Simulation summary

crystal & system & theory & remark & segregation energy from the film's middle (negative if favorable) [eV per Sc] \\
\hline
unsupported (-111) nanosheet comprising 6 cationic layers of m-HfO2 (P21/c) & bare, doped with 2 Sc for Hf and 1 O vacancy per 44 Å² cell, dopants in the second cation layer & PBEsol on r²SCAN+rVV10 geometries & the same calculation in r2SCAN+rVV10 missed its lab check; includes a move of the O vacancy to the surface & -0.289 \\
free-standing wurtzite (P6_3mc) AlN(0001) slab with 7 cation layers & 2×2 cell, with 3 × (OH⁻ added on the positive face and H⁺ added on the negative face), doped with 1 Sc for Al per 33 Å² cell, dopants in the outermost cation layer at the polarization's negative face & PBEsol on r²SCAN+rVV10 geometries & the same calculation in r2SCAN+rVV10 missed its lab check & 0.107 \\
free-standing wurtzite (P6_3mc) GaN(0001) slab with 7 cation layers & 2×2 cell, with 3 × (OH⁻ added on the positive face and H⁺ added on the negative face), doped with 1 Sc for Ga per 35 Å² cell, dopants in the outermost cation layer at the polarization's negative face & r²SCAN on r²SCAN+rVV10 geometries & the same calculation in r2SCAN+rVV10 missed its lab check & 0.062 \\